Simulation summary

IrCo<sub>2</sub>Ni [P2<sub>1</sub>/m] / PBE / formation enthalpy 0.03 eV per atom
YScAl<sub>2</sub>N<sub>4</sub> [P2/m], point defect Zn<sub>Al</sub> (site 1 of 2), 1 in every 8 substituted / PBE (remark: doubtful) / net spin magnetic moment per cell 0.000 Bohr magnetons / largest local magnetic moment (spin contribution) 0.000 Bohr magnetons
Ti<sub>2</sub>MoAl [Fm-3m], (110) surface plane, 4.4 Å thin film / PET-OMAD-S (machine-learned potential) / γ<sub>surf</sub> 2.09 J/m²
1T-HfSe<sub>2</sub>, two-dimensional structure, 1-layer slab / LDA / CBM depth below vacuum 5.19 eV
InGaO<sub>3</sub> [R3c] / HSE06@PBE / calculated bandgap 2.97 eV [observed: InGaO3 (β-Ga2O3 type, C2/m): band gap 3.3 eV (approximate)]
PdAs2 [Pa-3], Sn substituting for As, 1 in 16 / r2SCAN / near-Fermi-level density of states (DOS, window half-width ≈ 0.4 eV) 0.280 states/eV per atom
CoNi<sub>3</sub>Al<sub>4</sub> [Im-3m] / r2SCAN / near-Fermi-level density of states (DOS, window half-width ≈ 0.4 eV) 0.359 states/eV per atom / electron spin polarization in an energy window around E<sub>F</sub> -8.91 % / largest local magnetic moment (spin contribution) 1.212 Bohr magnetons
K<sub>4</sub>ZnP<sub>2</sub> [R-3m], (11-20) surface plane, 11.2 Å thin film / PBEsol / average distance from each atom to its closest neighbor 2.747 Å / slab thickness d between the centres of the outermost atoms 8.502 Å / shortest interatomic distance d<sub>min</sub> 2.193 Å
ScYN2 [P3m1], Ca substituting for Sc (site 2 of 3), 1 in 9 / PBE / calculated maximum gap around the Fermi energy 0.256 eV / calculated energy separation between the highest filled and lowest empty states 0.000 eV
AlPS<sub>4</sub> [I-4], (100) surface plane, 11.1 Å thin film / HSEsol / CBM depth below vacuum 4.21 eV
zircon-type YAsO<sub>4</sub> [I4<sub>1</sub>/amd] / PBE / elastic modulus C<sub>44</sub> 59.35 GPa / Poisson's ratio (Hill) 0.309 / polycrystalline longitudinal sound velocity 6.467 km/s / isotropic aggregate V<sub>S</sub> 3.400 km/s / elastic Debye temperature θ<sub>D</sub> 474.8 K
CoSi2, (111) film, about 12 Å thick, with Cu for the outermost Si / PBE / average distance from each atom to its closest neighbor 2.297 Å / thickness t measured between outermost atomic centres 10.88 Å / shortest interatomic distance between a substituted site and the remainder of the film 2.366 Å